DFT results

| Compound | Symmetry | Case | Method | Result |
|---|---|---|---|---|
| ordered W0.75Mo0.25Se0.75Te1.25 | Pm | +1.6% uniaxial strain parallel to [010] | r2SCAN+D3(BJ) | d_max from Se to its first coordination shell 2.694 Å |
| ordered Sn0.25Ge0.75S0.25Se0.75 | Pmm2 | - | DFT (PBEsol) | d_max from Se to its first coordination shell 3.076 Å |
| ordered NbW0.5Mo0.5Se4 | Pmm2 | (010) biaxial strain, ε = -1% | r2SCAN+D3(BJ) | d_max from Se to its first coordination shell 2.593 Å |
| I4SSb4Se3 | Pm | -2% uniaxial strain parallel to [100] | PBE+D3(BJ) | d_max from Se to its first coordination shell 2.798 Å; mean transverse normal strain 0.548 % |
| Cd6HgPbSe8 | Pm | (001) biaxial strain, ε = +0.5% | DFT (PBEsol) | d_max from Se to its first coordination shell 2.888 Å; out-of-plane strain ε⊥ for the (001) orientation -0.514 % |
| PbSSeSn | Amm2 | -3% uniaxial strain parallel to [100] | r2SCAN+rVV10 | d_max from Se to its first coordination shell 2.982 Å; mean transverse normal strain 0.980 % |
| SnGe7Se8 | Cm | +0.8% biaxial strain in the (001) plane | r2SCAN+rVV10 | d_max from Se to its first coordination shell 2.765 Å; out-of-plane strain ε⊥ for the (001) orientation -0.359 % |
| ordered Cd0.5Zn0.5Se0.5Te0.5 | Pmm2 | (001) biaxial strain, ε = +1% | DFT-LDA | d_max from Se to its first coordination shell 2.611 Å; out-of-plane strain ε⊥ for the (001) orientation -1.303 % |
| Pb6S3SeTe2 | C2/m | (100) biaxial strain, ε = -1% | DFT (PBE) | d_max from Se to its first coordination shell 3.129 Å; out-of-plane strain ε⊥ for the (100) orientation 0.731 % |
| Se2Si | Ibam | -3.6% uniaxial strain parallel to [001] | PBE+D3(BJ) | d_max from Se to its first coordination shell 2.289 Å; mean transverse normal strain 0.513 % |
| FeKSe2 | C2/c | (001) biaxial strain, ε = +1.5% | DFT (PBEsol) | d_max from Se to its first coordination shell 2.318 Å; out-of-plane strain ε⊥ for the (001) orientation -0.401 % |
| ordered Cd0.5Zn0.5S0.5Se0.5 | Pmm2 | under 1.5 GPa | DFT (PBEsol) | d_max from Se to its first coordination shell 2.592 Å; change in cell volume -2.207 % |